Crystal & Space group & System & experiment & Functional & Remark & Effective mass of electrons [m0] \\
\hline
BiPO5 & Cc & - & - & GGA-PBE & - & 1.52 \\
indium scandium aluminum nitride (In3ScAl2N6) & P31m, trigonal & -2.4% strain along [11-20], no Poisson relaxation & - & AM05 & - & 0.20 \\
cobalt magnesium oxide (CoMg3O4) & Pm, monoclinic & - & - & LDA & doubtful & 0.48 \\
lead cadmium sulfide (PbCdS2) & P3m1, trigonal & at a pressure of 1 GPa & - & WC & - & 0.40 \\
AlAsPTl & R3m, rhombohedral & - & - & PBEsol+D3 & - & 0.03 \\
Al2Zr2O7 & C2/m & at 4 GPa & - & GGA-PBEsol & - & 1.11 \\
zirconium tin sulfide (ZrSn3S8) & - & freestanding sheet, +2.4% in-plane biaxial strain & - & GGA-PBEsol & - & 0.39 \\
ordered In0.4Al0.6P0.2As0.8 & Cm, monoclinic & - & - & GGA-PBE & - & 0.07 \\
cesium thallium bismuth bromide (Cs2TlBiBr6) & Fm-3m, cubic & under biaxial strain of -2.4% in the (001) plane & - & r2SCAN+D3(BJ) & - & 0.26 \\
RbH2PO3Te & Cm & - & - & GGA-PBEsol & - & 0.60 \\
sylvite (ClK) & - & - & electron mass = 0.922 m_e (polaron mass, low temperature, cyclotron resonance) & PBE+D3(BJ) & - & 0.45 \\
Al2BN3 & P3m1, trigonal & - & - & TPSS & doubtful & 0.56 \\